With r²SCAN+rVV10 with HSE06 band edges, we obtain for Rh(100) (Fm$\bar{3}$m) on a SrMoO$_4$(001) (I4$_1$/a) substrate (remark: this method failed a lab check: a barrier's change between two metals on one substrate) an electron barrier height of 1.27 eV and a hole barrier height of 3.91 eV. Calculations on Ti(10$\bar{1}$0) (P6$_3$/mmc) grown on TiC(100) (Fm$\bar{3}$m) with r²SCAN+rVV10 yield an interfacial work of separation of 4.09 J m⁻², a shortest film–substrate distance of 2.10 Å and an interfacial contact potential of -0.525 eV. With r²SCAN+rVV10 with HSE06 band edges, we obtain for TiTc(100) (Pm$\bar{3}$m) on a SrZrO$_3$(100) (Pm$\bar{3}$m) substrate (remark: this method failed a lab check: a barrier's change between two metals on one substrate) an electron barrier height of 1.73 eV and a hole barrier height of 3.12 eV. With r²SCAN+rVV10 with HSE06 band edges, we obtain for Fm-3m CaS(100) on Fm-3m K2Te(110) a valence band offset of the film with respect to the substrate of -0.523 eV and a conduction band offset of the film with respect to the substrate of 0.0915 eV.